{"formula": "a Si dangling bond (backed by three Si) with added F near the interface of HfO2/SiO2 on Si(001)", "case": "0.6 Å into the Si from interface 1, the upper (001) face of Si against SiO2", "xc": "hybrid DFT (HSE06)", "remark": "one site in one model; shallow levels aren't counted; a lower structure may be missing", "stable charge across the gap of Si [e]": 0.00}
{"formula": "interstitial O near the SiO2/Si(111) interface", "case": "0.9 Å into the Si from interface 1, bonded to 2 Si at charge 0", "xc": "hybrid DFT (HSE06)", "remark": "one site in one model; shallow levels aren't counted; the defect moves or rebonds away from this site", "stable charge across the gap of Si [e]": 0.00}